DFT results

Crystal, Space group, Case, Theory, Remark, Result
PtSi2, Fm-3m, -, r2SCAN, -, density of states N(E) averaged over approximately EF ± 0.4 eV 0.254 states/eV per atom
CaGeNRh, P4/nmm, -, r2SCAN, -, density of states N(E) averaged over approximately EF ± 0.4 eV 0.220 states/eV per atom
HfN2TiW4, P4mm, superlattice with 1/1 periodicity, HSEsol, -, density of states N(E) averaged over approximately EF ± 0.4 eV 0.445 states/eV per atom
NiRh4, I4/mmm, -, LAK, -, density of states N(E) averaged over approximately EF ± 0.4 eV 1.399 states/eV per atom
Co2La2NiPt, Pmma, superlattice with 1/1 periodicity, PBEsol, -, density of states N(E) averaged over approximately EF ± 0.4 eV 0.862 states/eV per atom; spin polarization near EF -18.04 %; highest spin magnetic moment among all atomic sites 0.618 μB
AlGaNb2Zr2, P4/nmm, superlattice with 2/2 periodicity, r2SCAN, -, density of states N(E) averaged over approximately EF ± 0.4 eV 0.804 states/eV per atom
Co2NbTa2Ti2W, P-4m2, superlattice with 1/1 periodicity, MVS, -, density of states N(E) averaged over approximately EF ± 0.4 eV 0.816 states/eV per atom
CoTi, Pm-3m, -, r2SCAN, -, density of states N(E) averaged over approximately EF ± 0.4 eV 0.652 states/eV per atom; spin polarization near EF 64.09 %; highest spin magnetic moment among all atomic sites 1.365 μB
NbTi, Pmmn, -, HISS, -, density of states N(E) averaged over approximately EF ± 0.4 eV 1.203 states/eV per atom
LaNiSiSn, Cmcm, -, HSE06, -, density of states N(E) averaged over approximately EF ± 0.4 eV 0.297 states/eV per atom
Ba2Cu3, R-3m, -, vdW-DF, -, density of states N(E) averaged over approximately EF ± 0.4 eV 0.523 states/eV per atom
PtSe3TaTe, P3m1, -, optB88-vdW, -, density of states N(E) averaged over approximately EF ± 0.4 eV 0.356 states/eV per atom
B11 AuTi, P4/nmm, -, rMS-RPBEl, -, density of states N(E) averaged over approximately EF ± 0.4 eV 0.557 states/eV per atom
A15 Cr3Si, -, -, mBEEF, -, density of states N(E) averaged over approximately EF ± 0.4 eV 0.636 states/eV per atom
Hf4InGaC2, R-3m, 2 + 2 superlattice, PBEsol, -, density of states N(E) averaged over approximately EF ± 0.4 eV 0.301 states/eV per atom
Co2CuO4Pt, P2/c, superlattice with 2/2 periodicity, PBEsol, -, density of states N(E) averaged over approximately EF ± 0.4 eV 0.553 states/eV per atom
V2Ni3Pd3, Pmmm, 1 + 1 superlattice, PBEsol, -, density of states N(E) averaged over approximately EF ± 0.4 eV 0.916 states/eV per atom; spin polarization near EF 5.58 %; highest spin magnetic moment among all atomic sites 0.301 μB
NbS2, R-3m, -, LDA, -, density of states N(E) averaged over approximately EF ± 0.4 eV 0.530 states/eV per atom
TaW, Pm-3m, -, r2SCAN+SOC, -, density of states N(E) averaged over approximately EF ± 0.4 eV 0.747 states/eV per atom
kotulskite (PdTe), P63/mmc, -, rev-vdW-DF2, -, density of states N(E) averaged over approximately EF ± 0.4 eV 0.532 states/eV per atom
Co6TaTi, I4mm, superlattice with 1/1 periodicity, MGGAC, doubtful, density of states N(E) averaged over approximately EF ± 0.4 eV 0.638 states/eV per atom; spin polarization near EF -62.90 %; highest spin magnetic moment among all atomic sites 1.579 μB
TaNbN2, Pbcm, 2 + 2 superlattice, HISS, -, density of states N(E) averaged over approximately EF ± 0.4 eV 0.119 states/eV per atom
CrCu6Hf, P4/mmm, superlattice with 1/1 periodicity, vdW-DF-cx, -, density of states N(E) averaged over approximately EF ± 0.4 eV 0.699 states/eV per atom; spin polarization near EF -5.24 %; highest spin magnetic moment among all atomic sites 3.479 μB
PdPtW, Imm2, -, MS-B86bl, -, density of states N(E) averaged over approximately EF ± 0.4 eV 0.527 states/eV per atom